Compound, Space group, Theory, Average plasma frequency [eV]
ZrIn₂, I4₁/amd, "r2SCAN, from the Fermi surface", 3.46
BaSi₂ (barium disilicide), R-3m, "r2SCAN+rVV10, from the Fermi surface", 2.85